DFT results

At the DD-PBE0 + transition-state theory with r²SCAN prefactors level, V_O defect in amorphous In-Ga-Zn oxide, In/Ga/Zn = 3/1/2 (168-atom supercell, sample 4) (remark: a learned potential made the glass; not checked against measurements; corrected for the glass's own relaxation) shows a base-10 logarithm of the diffusivity prefactor D0 in cm²/s in the +2 charge state, 100–400 °C of -0.2. According to r²SCAN, Pd at the Σ11 (113)[1-10] symmetric tilt grain boundary of fcc Rh (one solute per 0.84 nm² of boundary area) (remark: only its sign was checked against measurements) has a Rice-Wang change in cleavage work per impurity atom (negative when embrittling), impurity at its minimum-energy site on either cleaved surface of -0.47 eV and a solute-induced change in work of separation, with the solute at its most stable site on either fracture surface of -0.09 J m-2. At the optB88-vdW on rev-vdW-DF2 geometries level, an ordered monolayer of the thiol C4H10S (R-SH → RS* + ½ H2, R = butyl) on bare TiC(100) surface (coverage 3.57 molecules nm⁻², 1 per surface cell) (remark: not checked against measurements) shows a monolayer formation energy per molecule from the uncoated substrate and the vapor (negative values favorable) of -1.25 eV. According to RPBE//rev-vdW-DF2, the reaction MoH2Cp2* → MoHCp2* + H* on Si-terminated tetragonal MoSi2(112) precovered with 3.0 (Cp) per nm² (1.65 nm² cell) (remark: the search may have missed a lower arrangement of the layer; the reactant is unbound in this method, so this means little) has an activation energy (Ea) relative to the adsorbed reactant state of 0.91 eV.